DFT results

Hf2W3Al [R-3m, #166], (10-11)-oriented surface; r²SCAN; surface energy σ 2.68 J/m2
Fe2VAl [R3m, #160]; r2SCAN, harmonic; lowest zone-center optical phonon frequency from r2SCAN (imaginary modes shown as negative) 95 cm⁻¹; ω_max(Γ) (r2SCAN, no LO-TO splitting) 418 cm⁻¹; lowest cell-doubling phonon frequency (r2SCAN, negative if imaginary) 48 cm⁻¹; wavenumber of the largest imaginary mode at the r²SCAN level (written as negative, 0 if absent) 0 cm⁻¹; highest phonon frequency calculated with r2SCAN 442 cm⁻¹; phonon DOS centroid (r2SCAN) 289 cm⁻¹
Ba3CaMgSi2N6 [Cc, #9], gap: HSE06, wavelength: 589, thickness: 500; r2SCAN with independent particles and HSE06's gap, where absorption reaches 1 per μm (remark: by direct transitions alone, 0.47 eV above the indirect gap); photon energy at α = 1 × 10⁴ cm⁻¹ 3.33 eV
Th3AsN3 [R-3, #148]; r²SCAN; magnetic moment 0.00 μB/atom